compound	case	theory	mean length of the Y atom's bonds to the host (in the top atomic layer (a covered site)) [Å]	mean length of the Y atom's bonds to the host (in the top atomic layer (a site that bears an adatom)) [Å]	mean length of the Y atom's bonds to the host (in the third atomic layer) [Å]	mean length of the Y atom's bonds to the host (in the fifth atomic layer) [Å]
H-covered AlN(0001)-2×2 with N adatoms	neutral Y atom on Al's site, lateral cell size 1.00 nm²	r2SCAN+rVV10	2.19	2.29	2.26	2.17